DFT-PBEsol gives a neutral Zn-on-Rh antisite defect in TaRhZn2 (No. 99) (32-atom cell) a density of states within about 0.4 eV of the Fermi level of 0.491 states/eV per atom.
DFT-PBEsol predicts that Cu incorporated on the Ni sublattice in BaNiGa2 (No. 63) (1 in 8) has a density of states within about 0.4 eV of the Fermi level of 0.561 states/eV per atom.